Computed values

diamond cubic silicon, Sb_Si–C_i pair, charge +2, spin 1/2, about Cs symmetry, nucleus: Si with 4 Si at 2.34 to 2.36 Å, 3.25 Å from the atom with the most spin, mean of 2 alike by DD-PBE0 on HSE06 geometries -> spin-up minus spin-down electron count in the atom's Voronoi cell 0.036 electrons